Calculated properties

When Si: silicon with 1 B added and 4 Si removed, in charge state −2, structure fa9555 is calculated with PBEsol, the E − E_start is -0.25 eV.